Q: What does r²SCAN+rVV10 give for an unsupported (112) nanosheet comprising 16 cationic layers of t-HfO2 (P42/nmc) (orientation given in the axes of a 3.6 × 3.6 × 5.2 Å cell, both faces clean, constrained to its original symmetry) (remark: not checked against measurements; keeps its phase only while its symmetry is held)?
A: The spacing between cation layers 7 and 8 (counted from the surface, mean of both faces) is 1.802 Å and the spacing between cation layers 8 and 9 (counted from the surface, mean of both faces) is 1.802 Å.

Q: What does r²SCAN+rVV10 give for a freestanding Hf0.5Zr0.5O2 membrane with (011) faces and 8 cation layers, derived from the monoclinic P21/c polymorph (Hf and Zr ordered on alternate planes, bare slab biaxially strained by +3%) (remark: not checked against measurements)?
A: The spacing between cation layers 7 and 8 (counted from the face with the higher vacuum level) is 1.139 Å.